AuCrSe2 [P-3m1]
functional: MACE-MPA-0 (machine-learned potential)
softest optical mode frequency at q = 0 (negative if unstable): -42.84 cm-1

TaPbSe2 [P-6m2]
functional: DFT (r2SCAN)
softest optical mode frequency at q = 0 (negative if unstable): 21.89 cm-1

MgCuNF [P3m1]
functional: SevenNet-0 (machine-learned potential)
softest optical mode frequency at q = 0 (negative if unstable): -124.8 cm-1

CaZrCd4Sb4 [P2/m]
functional: PET-OMAD-S (machine-learned potential)
remark: doubtful: it relaxed to a cell whose proportions differ from the given one's by over 8%
softest optical mode frequency at q = 0 (negative if unstable): -29.12 cm-1

ScGa2AlO6 [R3]
functional: MACE-MPA-0+D3(BJ) (machine-learned potential)
softest optical mode frequency at q = 0 (negative if unstable): 169.4 cm-1

Cd3ZnS4 [P3m1], on the lattice of Cd3ZnSe4
functional: PET-OMat-S (machine-learned potential)
softest optical mode frequency at q = 0 (negative if unstable): 38.45 cm-1

PtIrGeSi [Pmn21]
functional: PET-OMat-S (machine-learned potential)
softest optical mode frequency at q = 0 (negative if unstable): 60.61 cm-1

wurtzite GaAs
functional: DFT (PBE)
softest optical mode frequency at q = 0 (negative if unstable): 54.97 cm-1

Be4Se3S [P-43m]
functional: DFT-LDA
remark: doubtful
softest optical mode frequency at q = 0 (negative if unstable): 141.6 cm-1

LaGaAs [I-4m2]
functional: PET-OMat-S (machine-learned potential)
softest optical mode frequency at q = 0 (negative if unstable): -39.95 cm-1

ZnCd3Se4 [I-42m], uniaxially strained by -2.4% along [110], zero transverse strain
functional: PBE+D3(BJ)
softest optical mode frequency at q = 0 (negative if unstable): 29.91 cm-1

InCoAu2Sn2 [Immm]
functional: DFT (PBEsol)
softest optical mode frequency at q = 0 (negative if unstable): 45.64 cm-1